Simulation summary

Formula & Case & Method & Remark & Result \\
\hline
amorphous Al2O3 with 7.2 OH per nm² & C atom (bonded to 3 H and B; C-B 1.62 Å; one of 2 alike) of intact adsorbed BMe3, coverage 0.90 per nm² & r2SCAN+rVV10 & one small patch, and a learned potential made the glass; the surface is metastable, as it has a lower form & smallest bonded C–H distance 1.09 Å; maximum bond distance r$_{max}$(C–H) 1.10 Å; height relative to the topmost heavy atom of the surface before adsorption 0.5 Å \\
(101)-oriented α-cristobalite SiO$_{2}$ with a single-silanol surface concentration of 4.9 × 10¹⁴ cm⁻² & C atom (in C6H16HfN2; bonded to 3 H and N; one of 2 alike) of the adsorbed product of the step O-Hf(NEtMe)3* + H → O-Hf(NEtMe)2* + HNEtMe (earlier: Hf(NEtMe)4 binds at O-H and loses NEtMe as HNEtMe), coverage 0.61 per nm² & r2SCAN+rVV10 & the product may have lower forms & smallest bonded C–H distance 1.09 Å; maximum bond distance r$_{max}$(C–H) 1.10 Å; C-N bond distance 1.45 Å; height relative to the topmost heavy atom of the surface before adsorption 4.0 Å \\